Calculated properties

Crystal  Symmetry  Theory  Result
OsPuB2  Pnma, orthorhombic  r²SCAN  electrons per atom (filled shells, Pu 6d) 2.5; band centre from the Fermi level (filled shells, Pu 6d) -3.62 eV; electrons per atom (filled shells, Pu 5f) 5.2; band centre from the Fermi level (filled shells, Pu 5f) -1.42 eV; electrons per atom (filled shells, Os 5d) 6.7; band centre from the Fermi level (filled shells, Os 5d) -3.12 eV
Mn2P2S7  C2, monoclinic  r²SCAN  electrons per atom (filled shells, Mn 3d) 5.3; band centre from the valence band top (filled shells, Mn 3d) -2.56 eV; electrons per atom (filled shells, P 3p) 2.8; electrons per atom (filled shells, S 3p) 4.6; band centre from the valence band top (filled shells, S 3p) -2.77 eV
Bi4Ti3Ba  Fmmm, orthorhombic  r2SCAN+rVV10  electrons per atom (filled shells, Ba 5p) 6.0; band centre from the Fermi level (filled shells, Ba 5p) -14.00 eV; electrons per atom (filled shells, Ti 3d) 3.0; band centre from the Fermi level (filled shells, Ti 3d) -1.32 eV; electrons per atom (filled shells, Bi 6s) 1.8; band centre from the Fermi level (filled shells, Bi 6s) -10.95 eV
Rb3Ce2PuTe6  C2/m  r2SCAN+rVV10  electrons per atom (filled shells, Pu 5f) 5.3; band centre from the valence band top (filled shells, Pu 5f) -1.05 eV; electrons per atom (filled shells, Te 5s) 1.7; band centre from the valence band top (filled shells, Te 5s) -10.41 eV; electrons per atom (filled shells, Te 5p) 4.7; band centre from the valence band top (filled shells, Te 5p) -2.05 eV
Mn17Si2C4  P2_1/m, monoclinic  r²SCAN  electrons per atom (filled shells, Mn 3d) 5.7; band centre from the Fermi level (filled shells, Mn 3d) -2.75 eV; electrons per atom (filled shells, Si 3p) 3.4; band centre from the Fermi level (filled shells, Si 3p) -4.19 eV; electrons per atom (filled shells, C 2p) 3.6; band centre from the Fermi level (filled shells, C 2p) -5.02 eV
Ag2PtNi  P4mm, tetragonal  r²SCAN  electrons per atom (filled shells, Ni 3d) 8.8; band centre from the Fermi level (filled shells, Ni 3d) -1.88 eV; electrons per atom (filled shells, Pt 5d) 9.1; band centre from the Fermi level (filled shells, Pt 5d) -3.25 eV; electrons per atom (filled shells, Ag 4d) 9.9; band centre from the Fermi level (filled shells, Ag 4d) -4.73 eV
BiSrCsBr6  P312, trigonal  r2SCAN+rVV10  electrons per atom (filled shells, Cs 5p) 6.0; band centre from the valence band top (filled shells, Cs 5p) -6.46 eV; electrons per atom (filled shells, Bi 6s) 2.0; band centre from the valence band top (filled shells, Bi 6s) -9.07 eV; electrons per atom (filled shells, Bi 6p) 2.0; electrons per atom (filled shells, Br 4p) 5.6
NbKS4  C2/c, monoclinic  r2SCAN+rVV10  electrons per atom (filled shells, K 3p) 6.0; band centre from the valence band top (filled shells, K 3p) -13.08 eV; electrons per atom (filled shells, Nb 4d) 3.8; electrons per atom (filled shells, S 3p) 4.5; band centre from the valence band top (filled shells, S 3p) -2.53 eV
LaIn  Cmcm  r²SCAN  electrons per atom (filled shells, La 5d) 1.9; band centre from the Fermi level (filled shells, La 5d) -1.40 eV; electrons per atom (filled shells, La 4f) 0.1; band centre from the Fermi level (filled shells, La 4f) -0.89 eV; electrons per atom (filled shells, In 5s) 1.1; band centre from the Fermi level (filled shells, In 5s) -5.31 eV
Mg4SiTe6  Cc, monoclinic  r2SCAN+rVV10  electrons per atom (filled shells, Si 3p) 2.5; electrons per atom (filled shells, Te 5s) 1.8; band centre from the valence band top (filled shells, Te 5s) -10.60 eV; electrons per atom (filled shells, Te 5p) 5.0; band centre from the valence band top (filled shells, Te 5p) -2.03 eV
Nb2Fe3Ga  P63/mmc  r²SCAN  electrons per atom (filled shells, Nb 4d) 4.3; band centre from the Fermi level (filled shells, Nb 4d) -2.26 eV; electrons per atom (filled shells, Fe 3d) 6.7; band centre from the Fermi level (filled shells, Fe 3d) -2.67 eV; electrons per atom (filled shells, Ga 4s) 1.2; band centre from the Fermi level (filled shells, Ga 4s) -7.56 eV
WC-type niobium mononitride  -  r²SCAN  electrons per atom (filled shells, Nb 4d) 3.5; band centre from the Fermi level (filled shells, Nb 4d) -3.49 eV; electrons per atom (filled shells, N 2p) 4.1; band centre from the Fermi level (filled shells, N 2p) -5.07 eV
UTm2Na2S6  C2/m, monoclinic  r²SCAN  electrons per atom (filled shells, Tm 5d) 1.8; electrons per atom (filled shells, U 6d) 2.3; electrons per atom (filled shells, U 5f) 2.9; band centre from the valence band top (filled shells, U 5f) -0.70 eV; electrons per atom (filled shells, S 3p) 4.7; band centre from the valence band top (filled shells, S 3p) -2.74 eV
CaCoO3  P21/m  r2SCAN+U  electrons per atom (filled shells, Co 3d) 6.9; band centre from the valence band top (filled shells, Co 3d) -3.38 eV; electrons per atom (filled shells, O 2p) 5.0; band centre from the valence band top (filled shells, O 2p) -2.54 eV
strontium gallium tantalate (Sr2GaTaO6)  I4/m, tetragonal  r²SCAN  electrons per atom (filled shells, O 2p) 5.1; band centre from the valence band top (filled shells, O 2p) -2.05 eV
Tl(HF)2(AsF6)  C2/m  r²SCAN  electrons per atom (filled shells, Tl 6s) 2.0; band centre from the valence band top (filled shells, Tl 6s) -0.98 eV; electrons per atom (filled shells, Tl 6p) 0.3; band centre from the valence band top (filled shells, Tl 6p) -2.97 eV; electrons per atom (filled shells, As 4s) 0.6; band centre from the valence band top (filled shells, As 4s) -9.47 eV